Computed values

Crystal & Space group & System & Functional & Remark & Result \\
\hline
tetragonal CsRbH2Cl4 & I422 & - & r²SCAN+SOC & doubtful: it includes the strain energy of another functional's geometry & formation energy -1.46 eV/atom \\
Pb3Se2Te & P-3m1 & - & r²SCAN+rVV10 & - & calculated band gap 0.73 eV \\
monoclinic MgZrTa2O8 & P2 & neutral hydrogen in an interstitial position (H_i), 24-atom cell & r²SCAN+D3(BJ) & - & calculated widest gap near the Fermi level 4.537 eV; calculated gap between filled and empty levels 0.000 eV \\
CdHgTe2 & I-42d & (110) surface, 9.2 Å film & DFT (r2SCAN) & - & surface energy 0.20 J/m2 \\